First-principles data

HgBaO2 [R-3m] | r2SCAN (remark: without LO-TO splitting) | highest zone-center phonon frequency: 642 cm⁻¹
hexagonal HfB2, at 10 gigapascals | PET-MAD-S 1.6 (machine-learned potential) (remark: without LO-TO splitting) | highest zone-center phonon frequency: 843 cm⁻¹